First-principles data

[evGW0@PBEsol] ZnCdS2 (No. 26), (010) slab, 6.9 Å thin film: calculated lowest direct bandgap = 3.940 eV